Formula  Symmetry  Functional  Result
monoclinic Al<sub>2</sub>Ca<sub>3</sub>As<sub>4</sub>  C2/c, #15  r2SCAN  average net Bader charge per Ca atom 1.45 e; average net Bader charge per Al atom 2.04 e; average net Bader charge per As atom -2.11 e
trigonal Sr<sub>2</sub>N  P-3m1, #164  r2SCAN+rVV10  average net Bader charge per Sr atom 1.00 e; average net Bader charge per N atom -2.00 e
triclinic IrTe<sub>7</sub>Br<sub>7</sub>  P-1, #2  r2SCAN+rVV10  average net Bader charge per Ir atom -0.39 e; average net Bader charge per Te atom 0.49 e; average net Bader charge per Br atom -0.43 e
orthorhombic Zn<sub>2</sub>Co<sub>3</sub>Fe  Cmmm, #65  r2SCAN  average net Bader charge per Fe atom 0.31 e; average net Bader charge per Co atom -0.16 e; average net Bader charge per Zn atom 0.08 e
monoclinic Au<sub>6</sub>Rh<sub>3</sub>Ba<sub>14</sub>  Cm, #8  r2SCAN  average net Bader charge per Ba atom 1.03 e; average net Bader charge per Rh atom -1.76 e; average net Bader charge per Au atom -1.53 e
LiBiO2  Ibam  r2SCAN+rVV10  average net Bader charge per Li atom 0.89 e; average net Bader charge per Bi atom 1.78 e; average net Bader charge per O atom -1.33 e
orthorhombic Sn<sub>5</sub>InAu<sub>4</sub>  Immm, #71  r2SCAN  average net Bader charge per Au atom -0.93 e; average net Bader charge per In atom 0.69 e; average net Bader charge per Sn atom 0.61 e
tetragonal GaZnPdNi  P4mm, #99  r2SCAN  average net Bader charge per Ni atom -0.30 e; average net Bader charge per Pd atom -0.52 e; average net Bader charge per Zn atom 0.35 e; average net Bader charge per Ga atom 0.47 e
Ca2Ni3PtSn4  P-4m2  r2SCAN  average net Bader charge per Ca atom 1.43 e; average net Bader charge per Ni atom -0.57 e; average net Bader charge per Pt atom -1.24 e; average net Bader charge per Sn atom 0.02 e
L10 IrNb  -  r2SCAN  average net Bader charge per Nb atom 1.23 e; average net Bader charge per Ir atom -1.23 e
orthorhombic Nb<sub>2</sub>LiO<sub>5</sub>  Cmcm, #63  r2SCAN  average net Bader charge per Li atom 0.92 e; average net Bader charge per Nb atom 2.67 e; average net Bader charge per O atom -1.25 e
monoclinic Sn<sub>4</sub>Ga<sub>3</sub>  C2/m, #12  r2SCAN  average net Bader charge per Ga atom -0.08 e; average net Bader charge per Sn atom 0.06 e